DFT results

Calculations on the V_N-Cd_Ga associate in wurtzite GaN (charge-state-specific ground-state geometry) with r²SCAN (remark: not checked against measurements) yield a relaxation volume in charge state 0 of 2.6 Å^3, a rate of change of formation energy with (001) in-plane biaxial tensile strain at charge 0 of -28 meV/%, a strain sensitivity of the defect formation energy under [100] uniaxial tensile stress, signed minimum over orientations (q = 0) of -30 meV/% and a maximum ∂E_form/∂ε over orientations, uniaxial tension along [100] with lateral relaxation, charge state 0 of 1 meV/%.